First-principles data

| Formula | Space group | Theory | Remark | Conduction-band effective mass [m_0] |
|---|---|---|---|---|
| ordered Cs1.5Li1.5P | R-3m | WC | - | 0.22 |
| CuNbF6 | Fm-3m | r2SCAN | doubtful | 3.81 |
| Rb2LaBiS4 | P2/m | r2SCAN+D4 | - | 0.42 |
| Ca2Y2AgAuTe6 | Amm2 | r2SCAN+D3(BJ)-ATM | - | 0.60 |
| InB3N3P | R3m | r2SCAN-L | - | 0.41 |
| MgAl2Te4 | P-42m | rMGGAC | - | 0.66 |
| LuWN3 | Pm | AM05 | - | 0.26 |
| Ca2SnPtO6 | C2/m | TASK | doubtful | 1.30 |